Relaxed structures from a DFT study of interstitial C near the interface of nitrided SiO2 on the polar faces of 4H-SiC

They can include metastable forms and reference structures, such as a clean host or a free molecule. Learned potentials proposed many of the starting structures, and made any amorphous part.

A periodic cell (C84H3N13O62Si122, charge -1, net moment 1 μB), relaxed in r2SCAN:
284
Lattice="11.0972 0 0 -0.4268 11.089 0 -0.4669 -0.38 26.8402" pbc="T T T"
C 7.977 0.708 0.537
C 2.021 2.064 0.706
C 3.281 7.291 0.69
C 0.203 7.954 0.678
C 10.124 2.947 0.786
C 6.334 6.52 0.75
N 4.998 1.383 0.914
C 1.21 5.062 0.853
N 8.365 8.791 0.873
N 5.393 9.569 0.851
N 2.441 10.255 0.928
N 10.536 10.978 0.883
N 7.087 3.613 0.96
N 4.188 4.288 0.964
N 9.244 5.831 0.991
Si 7.091 10.01 1.246
Si 9.723 1.144 1.3
Si 6.672 1.909 1.349
Si 5.021 7.857 1.279
Si 1.988 8.556 1.326
Si 10.037 9.295 1.287
Si 1.569 0.329 1.355
Si 3.752 2.593 1.362
Si 0.758 3.337 1.421
Si 8.769 4.143 1.424
Si 5.835 4.781 1.435
Si 2.939 5.517 1.424
Si 8.041 7.082 1.398
Si 4.13 10.763 1.355
Si -0.164 6.254 1.458
C 1.57 0.385 3.237
C 9.674 1.148 3.195
C 6.701 1.863 3.236
C 4.989 7.776 3.19
C 1.989 8.5 3.215
C 10.116 9.247 3.194
C 7.112 10.035 3.166
C 4.132 10.74 3.237
C 3.705 2.595 3.255
C 0.74 3.337 3.283
C 8.822 4.096 3.286
C 5.849 4.833 3.298
C 2.878 5.565 3.286
C -0.124 6.289 3.302
C 7.972 7.062 3.266
Si 8.817 10.504 3.819
Si 6.264 0.147 3.875
Si 3.278 0.873 3.891
Si 0.291 1.608 3.881
Si 8.397 2.364 3.886
Si 5.418 3.095 3.901
Si 2.446 3.832 3.914
Si 10.539 4.562 3.914
Si 7.551 5.336 3.921
Si 4.577 6.067 3.906
Si 1.587 6.788 3.898
Si 9.683 7.54 3.892
Si 6.695 8.303 3.857
Si 3.708 9.011 3.856
Si 0.717 9.743 3.86
C 0.722 9.737 5.746
C 8.801 10.511 5.699
C 6.258 0.147 5.774
C 3.278 0.875 5.783
C 0.29 1.607 5.771
C 8.398 2.367 5.777
C 5.421 3.101 5.787
C 2.44 3.835 5.796
C 10.542 4.564 5.784
C 7.553 5.334 5.8
C 4.575 6.067 5.792
C 1.588 6.788 5.777
C 9.685 7.54 5.768
C 6.693 8.289 5.765
C 3.715 9.008 5.753
Si 10.076 9.296 6.336
Si 1.57 0.364 6.399
Si 9.672 1.122 6.386
Si 6.696 1.867 6.417
Si 3.718 2.6 6.415
Si 0.727 3.333 6.411
Si 8.829 4.097 6.415
Si 5.849 4.831 6.426
Si 2.87 5.565 6.422
Si -0.126 6.296 6.39
Si 7.984 7.059 6.422
Si 4.993 7.789 6.419
Si 2.016 8.51 6.398
Si 7.114 10.012 6.399
Si 4.127 10.73 6.417
C -0.111 6.308 8.248
C 10.035 9.343 8.162
C 1.574 0.353 8.281
C 9.669 1.13 8.263
C 6.692 1.873 8.306
C 3.725 2.599 8.294
C 0.732 3.332 8.289
C 8.832 4.117 8.289
C 5.85 4.827 8.314
C 2.882 5.555 8.305
C 7.994 7.054 8.317
C 4.997 7.778 8.311
C 2.013 8.492 8.275
C 7.101 10.01 8.291
C 4.111 10.721 8.317
Si 0.208 8.114 8.761
Si -0.14 -0.098 8.915
Si 7.972 0.639 8.93
Si 4.984 1.356 8.943
Si 2.026 2.064 8.894
Si 10.085 2.854 8.869
Si 7.138 3.604 8.939
Si 1.163 5.094 8.901
Si 8.407 8.792 8.926
Si 5.404 9.501 8.947
Si 4.148 4.321 8.955
Si 9.312 5.847 8.96
Si 6.289 6.553 8.951
Si 3.289 7.274 8.961
Si 2.39 10.192 8.973
C -0.108 8.37 10.429
C 10.081 2.864 10.723
C -0.168 0.008 10.829
C 7.965 0.652 10.834
C 4.986 1.347 10.844
C 2.057 2.009 10.761
C 7.147 3.596 10.837
C 1.216 4.987 10.764
C 6.334 6.532 10.85
C 8.297 8.834 10.829
C 4.173 4.298 10.867
C 9.325 5.808 10.876
C 3.399 7.215 10.876
C 5.379 9.486 10.854
C 2.406 10.165 10.9
Si 0.749 3.26 11.177
C 0.666 7.605 11.313
Si 9.675 1.197 11.444
Si 6.69 1.875 11.447
Si 8.039 7.07 11.441
Si 9.974 9.414 11.406
Si 1.565 0.342 11.502
Si 3.707 2.574 11.469
Si 8.869 4.073 11.454
Si 5.886 4.818 11.485
Si 2.877 5.505 11.498
Si 5.056 7.733 11.507
Si 7.057 10.028 11.463
Si 4.119 10.709 11.483
Si 2.191 8.425 11.634
Si -0.062 6.04 11.664
C 0.735 3.287 12.911
C 6.686 1.875 13.322
C 8.03 7.05 13.313
C 9.722 1.16 13.35
C 3.698 2.587 13.384
C 8.909 4.026 13.383
C 5.924 4.82 13.407
C 5.01 7.712 13.448
C 10.135 9.289 13.353
C 7.112 10.007 13.357
C 4.15 10.698 13.385
C 1.601 0.382 13.5
C 2.846 5.474 13.455
C 2.064 8.466 13.512
C -0.115 6.145 13.601
Si 0.368 1.788 13.92
Si 8.406 2.344 13.941
Si 2.222 3.697 13.912
Si 7.686 5.322 13.938
Si 8.817 10.536 13.946
Si 6.264 0.155 13.962
Si 3.339 0.867 14.022
Si 5.43 3.117 13.997
Si -0.367 4.309 13.996
Si 9.712 7.556 13.962
Si 6.738 8.254 13.989
Si 3.754 8.977 14.03
Si 4.578 5.952 14.067
Si 0.748 9.713 14.073
Si 1.602 6.695 14.151
C 0.753 3.21 15.241
H 6.763 8.257 15.471
O 8.388 2.182 15.587
O 7.979 5.453 15.558
O 8.565 10.725 15.589
N 6.307 0.401 15.712
O 3.64 0.959 15.655
O 4.581 5.681 15.716
N 9.537 7.779 15.682
O 3.589 8.944 15.667
N 5.381 3.095 15.766
N 0.765 9.418 15.838
N 1.686 6.787 15.93
Si 7.933 0.738 16.202
Si 5.062 1.456 16.306
H 0.752 3.169 16.33
Si 2.181 8.445 16.321
Si 9.019 6.323 16.442
Si 5.029 4.489 16.74
O 10.385 5.443 16.745
Si -0.594 8.772 16.714
Si 0.636 6.262 17.217
O 6.144 5.157 17.729
O 7.934 0.852 17.786
O 3.928 3.935 17.844
O 8.246 6.771 17.765
O 0.035 7.684 17.762
O 9.771 9.69 17.838
O 4.912 1.514 17.929
O 2.57 8.459 17.871
Si 6.896 6.342 18.524
O 1.183 5.662 18.647
O 5.973 7.668 18.696
O 0.317 0.638 18.826
Si 4.011 2.596 18.764
O 2.529 2.001 19.005
Si 10.029 10.471 19.221
Si 7.64 0.382 19.29
O 6.053 10.331 19.349
Si 2.482 8.865 19.409
O 2.116 10.44 19.469
Si 1.737 0.75 19.604
O 9.031 -0.223 19.81
Si 5.556 8.824 19.751
O 7.447 5.806 19.941
Si 0.694 6.385 20.05
O 3.97 8.761 20.022
O 7.421 1.736 20.147
O 10.152 6.226 20.14
O 1.446 7.843 20.143
O 4.649 2.826 20.224
O -0.366 9.806 20.564
Si 8.813 5.525 20.762
O 8.938 3.896 20.883
O 1.383 0.889 21.195
O 6.251 8.426 21.151
Si 7.931 2.708 21.351
O 1.198 5.639 21.403
Si 5.137 2.621 21.746
Si 0.205 10.671 21.836
O 6.561 3.379 21.924
O 5.435 1.073 22.146
O 8.57 6.15 22.224
O 7.584 10.428 22.161
O 8.669 1.829 22.5
Si 6.603 9.201 22.508
O 10.518 0.009 22.792
O 3.987 3.124 22.751
O 1.271 9.905 22.79
Si 8.967 0.318 23.009
Si 1.292 5.78 23.004
O 5.298 9.805 23.238
O 2.342 6.926 23.441
Si 5.277 0.237 23.524
Si 7.725 6.615 23.497
O 7.334 8.17 23.471
O 1.831 4.374 23.561
O 6.393 5.709 23.658
O -0.105 6.128 23.727
O 3.717 0.231 23.86
Si 3.187 3.66 24.04
Si 2.036 10.361 24.152
O 8.611 0.003 24.573
O 4.588 7.32 24.676
O 6.137 0.868 24.763
O 4.202 4.68 24.777
Si 5.294 5.865 24.824
O 8.631 6.532 24.812
Si 2.991 7.527 24.785
O 2.576 9.063 24.924
O 1.5 0.134 25.113
O 2.651 2.527 25.061
Si 10.123 6.05 25.092
O -0.056 2.159 25.195
O 8.267 2.365 25.333
O 9.978 4.466 25.443
Si 7.593 0.866 25.512
Si 1.42 1.653 25.676
Si 9.73 2.91 25.812
O 2.53 6.701 26.109
O -0.287 7.148 26.106
O 6.128 5.872 26.198
H 0.793 4.685 26.603

A periodic cell (C84H3N13O62Si122), relaxed in r2SCAN:
284
Lattice="11.0972 0 0 -0.4268 11.089 0 -0.4669 -0.38 26.8402" pbc="T T T"
C 7.97 0.686 0.532
C 2.006 2.042 0.711
C 3.266 7.272 0.69
C 0.189 7.932 0.681
C 10.111 2.925 0.79
C 6.322 6.5 0.752
N 4.983 1.359 0.914
C 1.195 5.041 0.856
N 8.353 8.768 0.879
N 5.384 9.549 0.859
N 2.427 10.232 0.935
N 10.523 10.954 0.89
N 7.073 3.591 0.962
N 4.172 4.265 0.968
N 9.228 5.807 0.999
Si 7.083 9.99 1.244
Si 9.709 1.119 1.3
Si 6.659 1.885 1.339
Si 5.007 7.836 1.275
Si 1.973 8.533 1.328
Si 10.025 9.271 1.288
Si 1.555 0.306 1.354
Si 3.736 2.57 1.357
Si 0.744 3.315 1.421
Si 8.755 4.119 1.423
Si 5.82 4.759 1.428
Si 2.924 5.497 1.42
Si 8.028 7.059 1.4
Si 4.117 10.74 1.353
Si -0.179 6.232 1.457
C 1.555 0.359 3.242
C 9.659 1.116 3.204
C 6.685 1.837 3.231
C 4.971 7.753 3.192
C 1.97 8.477 3.224
C 10.102 9.219 3.201
C 7.105 10.01 3.174
C 4.119 10.714 3.241
C 3.69 2.571 3.253
C 0.723 3.314 3.286
C 8.807 4.069 3.289
C 5.832 4.808 3.295
C 2.86 5.543 3.288
C -0.141 6.266 3.307
C 7.956 7.037 3.272
Si 8.812 10.468 3.834
Si 6.253 0.122 3.869
Si 3.264 0.849 3.885
Si 0.276 1.585 3.876
Si 8.379 2.335 3.878
Si 5.402 3.069 3.893
Si 2.431 3.807 3.907
Si 10.523 4.54 3.914
Si 7.532 5.308 3.914
Si 4.56 6.043 3.9
Si 1.568 6.764 3.899
Si 9.666 7.516 3.893
Si 6.676 8.279 3.852
Si 3.688 8.987 3.856
Si 0.698 9.718 3.863
C 8.807 10.459 5.74
C 6.25 0.118 5.772
C 3.264 0.85 5.78
C 0.272 1.585 5.767
C 8.378 2.333 5.77
C 5.403 3.071 5.785
C 2.422 3.809 5.792
C 10.521 4.544 5.793
C 7.528 5.302 5.796
C 4.556 6.043 5.789
C 1.564 6.764 5.788
C 9.662 7.508 5.774
C 6.67 8.263 5.761
C 3.688 8.984 5.764
C 0.701 9.713 5.76
Si 1.555 0.348 6.386
Si 9.655 1.094 6.372
Si 6.676 1.838 6.413
Si 3.7 2.575 6.41
Si 0.709 3.311 6.399
Si 8.804 4.062 6.398
Si 5.823 4.801 6.418
Si 2.852 5.537 6.409
Si -0.153 6.279 6.396
Si 7.952 7.027 6.405
Si 4.971 7.766 6.411
Si 1.984 8.488 6.403
Si 10.087 9.229 6.383
Si 7.1 9.979 6.399
Si 4.118 10.709 6.404
C 9.646 1.095 8.244
C 1.551 0.338 8.269
C 6.669 1.841 8.31
C 3.701 2.574 8.294
C 0.709 3.314 8.282
C 8.797 4.067 8.273
C 5.815 4.795 8.311
C 2.855 5.532 8.289
C -0.159 6.283 8.273
C 7.951 7.021 8.297
C 4.971 7.761 8.305
C 1.984 8.481 8.297
C 10.082 9.223 8.266
C 7.095 9.977 8.299
C 4.116 10.708 8.303
Si 7.955 0.613 8.933
Si 2.001 2.057 8.889
Si 10.067 2.819 8.858
Si 7.101 3.57 8.936
Si 1.139 5.072 8.883
Si 9.24 5.785 8.918
Si 6.244 6.522 8.937
Si 3.269 7.25 8.94
Si 0.268 8.001 8.921
Si 8.378 8.748 8.922
Si 2.412 10.201 8.928
Si 10.49 10.952 8.867
Si 4.961 1.342 8.957
Si 4.114 4.291 8.958
Si 5.389 9.481 8.957
C 10.879 -0.143 10.728
C 10.062 2.826 10.713
C 1.143 5.087 10.744
C 7.958 0.626 10.838
C 1.995 2.033 10.765
C 7.11 3.576 10.833
C 9.247 5.788 10.82
C 6.248 6.518 10.832
C 3.272 7.233 10.841
C 0.262 8.002 10.827
C 8.373 8.754 10.818
C 2.397 10.188 10.832
C 4.953 1.343 10.87
C 4.113 4.277 10.879
C 5.377 9.481 10.875
Si 0.7 3.318 11.174
Si 1.462 0.312 11.334
Si 9.69 1.136 11.427
Si 8.837 4.057 11.433
Si 7.961 7.027 11.426
Si 10.081 9.251 11.429
Si 6.669 1.856 11.462
Si 3.656 2.549 11.533
Si 5.835 4.796 11.481
Si 2.827 5.511 11.487
Si -0.143 6.273 11.462
Si 4.97 7.732 11.488
Si 1.979 8.445 11.462
Si 7.097 9.992 11.465
Si 4.082 10.719 11.521
C 0.709 3.409 12.899
C 1.5 -0.004 13.137
C 9.747 1.203 13.334
C 6.673 1.878 13.338
C 7.983 7.053 13.292
C 2.024 8.325 13.347
C 10.112 9.288 13.341
C 8.878 4.071 13.353
C 5.891 4.823 13.393
C 2.835 5.469 13.42
C -0.148 6.3 13.408
C 4.982 7.707 13.405
C 7.128 10.015 13.36
C 3.667 2.589 13.491
C 4.09 10.71 13.461
Si 8.405 2.37 13.925
Si 2.189 3.766 13.928
Si -0.415 4.502 13.882
Si 7.638 5.337 13.929
Si 9.654 7.585 13.939
Si 3.692 8.933 13.944
Si 8.856 10.568 13.935
Si 6.271 0.153 14.003
Si 5.432 3.131 14.034
Si 6.702 8.262 13.971
Si 0.777 9.501 13.994
Si 0.258 2.088 14.065
Si 4.549 5.953 14.052
Si 1.575 6.655 14.081
C 1.581 0.86 14.209
Si 3.389 0.91 14.343
C 0.63 3.579 15.235
O 7.923 5.484 15.546
H 6.704 8.246 15.453
O 8.482 2.203 15.568
O 3.512 8.838 15.564
O 8.675 10.738 15.582
N 6.439 0.419 15.746
O 4.552 5.676 15.696
N 9.504 7.794 15.655
N 5.513 3.144 15.795
N 0.785 9.341 15.757
O 3.861 0.993 15.902
N 1.621 6.714 15.866
Si 8.064 0.757 16.209
H 0.592 3.588 16.32
Si 2.156 8.342 16.299
Si 5.295 1.528 16.428
Si 8.948 6.365 16.441
Si 5.049 4.523 16.747
Si -0.589 8.781 16.674
O 10.284 5.472 16.772
Si 0.581 6.232 17.19
O 6.133 5.217 17.737
O 8.187 6.87 17.745
O 0.054 7.694 17.711
O 8.052 0.891 17.789
O 3.947 3.936 17.828
O 2.631 8.326 17.825
O 9.85 9.739 17.802
O 5.177 1.644 18.047
Si 6.868 6.405 18.538
O 1.138 5.638 18.616
O 5.923 7.709 18.696
Si 4.091 2.627 18.79
O 0.301 0.713 18.859
O 2.642 1.929 18.933
Si 10.056 10.496 19.212
Si 7.675 0.399 19.278
Si 2.48 8.83 19.338
O 2.041 10.381 19.262
O 6.058 10.375 19.3
Si 1.778 0.731 19.54
Si 5.539 8.886 19.739
O 9.034 -0.277 19.795
O 7.447 5.856 19.935
Si 0.686 6.371 20.033
O 3.95 8.842 20.004
O 10.144 6.249 20.126
O 1.456 7.819 20.099
O 7.459 1.739 20.15
O 4.62 2.916 20.279
O -0.332 9.818 20.544
Si 8.809 5.545 20.753
O 8.938 3.917 20.854
O 6.249 8.486 21.127
O 1.521 0.833 21.154
Si 7.951 2.723 21.351
O 1.188 5.638 21.394
Si 5.15 2.647 21.776
Si 0.255 10.676 21.812
O 6.584 3.388 21.934
O 5.437 1.086 22.139
O 8.568 6.141 22.225
O 7.617 10.448 22.168
O 8.694 1.858 22.505
Si 6.623 9.227 22.496
O 10.563 0.072 22.739
O 4.022 3.125 22.811
O 1.276 9.89 22.796
Si 9.008 0.345 22.999
Si 1.291 5.775 22.997
O 5.313 9.816 23.228
O 2.34 6.921 23.442
O 7.339 8.174 23.446
Si 5.28 0.243 23.515
Si 7.718 6.617 23.491
O 1.836 4.369 23.551
O 6.378 5.721 23.659
O -0.105 6.117 23.728
O 3.722 0.228 23.863
Si 3.185 3.668 24.068
Si 2.041 10.356 24.154
O 8.656 0.024 24.567
O 4.58 7.327 24.706
O 6.149 0.86 24.756
O 4.185 4.697 24.814
Si 5.289 5.872 24.833
O 8.623 6.531 24.807
Si 2.981 7.524 24.791
O 2.572 9.061 24.935
O 1.501 0.131 25.111
O 2.639 2.536 25.087
Si 10.114 6.043 25.086
O -0.066 2.154 25.2
O 8.254 2.368 25.342
Si 7.604 0.858 25.499
O 9.967 4.462 25.452
Si 1.41 1.646 25.678
Si 9.721 2.904 25.813
O 2.504 6.696 26.112
O -0.3 7.134 26.111
O 6.135 5.867 26.203
H 0.775 4.665 26.607

A periodic cell (C84H3N13O62Si122), relaxed in r2SCAN:
284
Lattice="11.0972 0 0 -0.4268 11.089 0 -0.4669 -0.38 26.8402" pbc="T T T"
C 7.966 0.709 0.528
C 2 2.065 0.711
C 6.317 6.526 0.749
C 3.261 7.295 0.685
C 0.185 7.958 0.677
C 10.106 2.948 0.786
N 4.978 1.385 0.909
C 1.191 5.066 0.853
N 8.348 8.794 0.875
N 5.379 9.575 0.855
N 2.423 10.258 0.932
N 10.519 10.979 0.887
N 7.067 3.617 0.955
N 4.166 4.291 0.964
N 9.225 5.834 0.994
Si 7.078 10.016 1.24
Si 9.704 1.144 1.297
Si 6.655 1.91 1.332
Si 5.001 7.862 1.271
Si 1.969 8.559 1.322
Si 10.02 9.297 1.283
Si 1.55 0.331 1.353
Si 3.731 2.595 1.353
Si 0.738 3.34 1.416
Si 8.75 4.145 1.415
Si 5.815 4.785 1.423
Si 2.919 5.522 1.417
Si 8.023 7.085 1.394
Si 4.112 10.766 1.35
Si -0.183 6.258 1.453
C 1.55 0.385 3.24
C 9.654 1.143 3.2
C 6.68 1.864 3.226
C 3.685 2.598 3.248
C 4.965 7.782 3.188
C 1.966 8.505 3.219
C 10.097 9.247 3.196
C 7.099 10.038 3.171
C 4.114 10.741 3.238
C 0.717 3.342 3.281
C 8.801 4.098 3.282
C 5.827 4.837 3.289
C 2.855 5.572 3.284
C -0.146 6.296 3.302
C 7.95 7.066 3.266
Si 6.67 8.307 3.848
Si 8.806 10.495 3.83
Si 6.247 0.149 3.866
Si 3.259 0.876 3.881
Si 0.271 1.612 3.871
Si 8.374 2.363 3.871
Si 5.398 3.098 3.885
Si 2.426 3.837 3.9
Si 10.517 4.57 3.905
Si 7.526 5.338 3.907
Si 4.556 6.073 3.894
Si 1.563 6.795 3.895
Si 9.66 7.545 3.887
Si 3.682 9.015 3.854
Si 0.693 9.745 3.86
C 8.801 10.488 5.735
C 6.242 0.147 5.772
C 3.259 0.88 5.776
C 0.267 1.615 5.761
C 8.372 2.364 5.762
C 5.399 3.103 5.775
C 2.418 3.842 5.783
C 10.514 4.579 5.782
C 7.522 5.335 5.788
C 4.552 6.075 5.781
C 1.558 6.799 5.785
C 9.653 7.541 5.767
C 6.664 8.293 5.758
C 3.681 9.014 5.765
C 0.695 9.742 5.758
Si 1.549 0.377 6.382
Si 9.649 1.124 6.362
Si 6.669 1.87 6.405
Si 3.697 2.608 6.397
Si 0.702 3.346 6.383
Si 8.797 4.095 6.387
Si 5.818 4.833 6.411
Si 2.85 5.572 6.399
Si -0.162 6.314 6.387
Si 7.946 7.059 6.402
Si 4.966 7.796 6.41
Si 1.977 8.522 6.409
Si 10.081 9.258 6.38
Si 7.095 10.007 6.396
Si 4.109 10.738 6.407
C 9.638 1.124 8.232
C 1.543 0.373 8.266
C 6.661 1.873 8.299
C 3.7 2.609 8.277
C 0.699 3.357 8.26
C 8.788 4.102 8.26
C 5.811 4.83 8.304
C 2.856 5.571 8.276
C -0.169 6.324 8.261
C 7.946 7.055 8.298
C 4.965 7.793 8.306
C 1.977 8.52 8.31
C 10.078 9.254 8.264
C 7.09 10.003 8.296
C 4.104 10.737 8.313
Si 10.056 2.853 8.834
Si 10.908 -0.107 8.86
Si 7.942 0.642 8.917
Si 4.954 1.373 8.95
Si 1.995 2.103 8.854
Si 7.095 3.601 8.926
Si 4.109 4.326 8.946
Si 1.136 5.122 8.854
Si 9.236 5.818 8.914
Si 6.24 6.555 8.937
Si 3.263 7.287 8.946
Si 0.26 8.034 8.929
Si 8.379 8.78 8.93
Si 5.385 9.51 8.959
Si 2.397 10.24 8.953
C 10.868 -0.11 10.721
C 1.987 2.099 10.711
C 10.05 2.857 10.682
C 1.147 5.155 10.701
C 7.936 0.65 10.816
C 7.103 3.604 10.823
C 9.245 5.816 10.819
C 6.247 6.55 10.835
C 0.255 8.033 10.841
C 8.385 8.785 10.833
C 4.944 1.371 10.861
C 4.107 4.31 10.867
C 3.266 7.278 10.852
C 5.376 9.507 10.877
C 2.37 10.24 10.889
Si 0.691 3.392 11.1
Si 1.437 0.402 11.316
Si 9.657 1.162 11.38
Si 8.832 4.083 11.419
Si 7.963 7.056 11.434
Si 6.659 1.884 11.451
Si 3.644 2.575 11.509
Si 5.829 4.824 11.471
Si 2.823 5.547 11.475
Si -0.144 6.299 11.47
Si 4.967 7.762 11.498
Si 1.961 8.481 11.494
Si 10.1 9.287 11.463
Si 7.1 10.017 11.466
Si 4.09 10.747 11.534
C 0.678 3.549 12.81
C 1.312 0.756 13.105
C 9.709 1.22 13.275
C 6.669 1.896 13.329
C 8.87 4.086 13.338
C 7.988 7.071 13.303
C 5.881 4.834 13.38
C 2.834 5.479 13.415
C -0.153 6.313 13.438
C 4.982 7.723 13.42
C 2.011 8.354 13.374
C 10.168 9.322 13.399
C 7.158 10.031 13.361
C 3.641 2.574 13.468
C 4.155 10.71 13.463
Si 0.266 2.083 13.768
Si 8.396 2.394 13.912
Si 2.18 3.756 13.876
Si 10.672 4.496 13.875
Si 7.628 5.345 13.917
Si 8.883 10.588 13.938
Si 6.308 0.167 13.999
Si 5.416 3.142 14.019
Si 9.659 7.603 13.969
Si 6.707 8.281 13.979
Si 3.692 8.949 13.97
C 1.872 0.063 14.142
Si 4.549 5.965 14.05
Si 1.573 6.656 14.089
Si 0.797 9.483 14.193
Si 3.442 0.891 14.339
C 0.695 3.363 15.143
O 7.897 5.44 15.539
H 6.712 8.275 15.46
O 8.496 2.225 15.552
O 3.479 8.835 15.592
O 8.711 10.773 15.582
N 6.468 0.438 15.742
O 4.554 5.685 15.695
N 9.486 7.731 15.692
N 5.52 3.161 15.778
O 3.886 1.023 15.901
N 1.636 6.641 15.887
N 0.757 9.209 15.924
Si 8.092 0.782 16.207
H 0.668 3.263 16.227
Si 5.324 1.548 16.42
Si 8.964 6.266 16.432
Si 2.17 8.255 16.359
Si 5.036 4.523 16.742
O 10.318 5.356 16.688
Si -0.624 8.651 16.777
Si 0.589 6.123 17.198
O 8.081 0.905 17.79
O 3.924 3.912 17.804
O 6.105 5.201 17.759
O 8.249 6.722 17.778
O 0 7.534 17.787
O 2.668 8.182 17.871
O 9.781 9.606 17.884
O 5.218 1.662 18.04
O 1.136 5.531 18.634
Si 6.887 6.364 18.551
O 5.998 7.713 18.67
O 0.336 0.604 18.808
Si 4.089 2.606 18.77
O 2.669 1.844 18.884
Si 10.05 10.443 19.236
Si 7.687 0.409 19.275
O 2.072 10.293 19.26
O 6.084 10.368 19.287
Si 2.518 8.746 19.364
Si 1.806 0.648 19.502
Si 5.586 8.87 19.726
O 9.054 -0.231 19.82
O 7.425 5.835 19.972
Si 0.685 6.308 20.035
O 3.998 8.786 20.009
O 7.437 1.741 20.15
O 10.142 6.209 20.14
O 1.478 7.748 20.119
O 4.583 2.912 20.268
O -0.34 9.777 20.572
Si 8.801 5.529 20.773
O 8.925 3.903 20.874
O 1.538 0.791 21.111
O 6.302 8.479 21.113
Si 7.926 2.717 21.358
O 1.179 5.583 21.406
Si 5.119 2.649 21.765
Si 0.259 10.668 21.812
O 6.555 3.387 21.926
O 5.408 1.089 22.128
O 8.571 6.143 22.239
O 7.639 10.438 22.181
O 8.664 1.855 22.516
Si 6.635 9.223 22.491
O 10.576 0.108 22.728
O 3.993 3.136 22.799
O 1.273 9.893 22.809
Si 9.018 0.351 23.004
Si 1.28 5.768 23.004
O 5.309 9.816 23.192
O 2.33 6.921 23.432
Si 5.278 0.239 23.502
Si 7.715 6.618 23.501
O 7.324 8.171 23.461
O 1.82 4.375 23.595
O 6.38 5.713 23.662
O -0.114 6.131 23.727
O 3.726 0.22 23.879
Si 3.18 3.67 24.075
Si 2.039 10.358 24.167
O 8.677 0.033 24.576
O 6.162 0.853 24.734
O 4.571 7.327 24.684
O 4.191 4.692 24.815
Si 5.285 5.876 24.829
O 8.617 6.541 24.819
Si 2.973 7.522 24.782
O 2.561 9.057 24.943
O 1.498 0.136 25.119
O 2.647 2.529 25.09
Si 10.111 6.058 25.088
O -0.066 2.166 25.198
O 8.253 2.381 25.336
Si 7.61 0.867 25.492
O 9.968 4.475 25.451
Si 1.407 1.655 25.679
Si 9.719 2.918 25.809
O 2.507 6.696 26.108
O -0.3 7.154 26.107
O 6.128 5.891 26.2
H 0.772 4.69 26.604
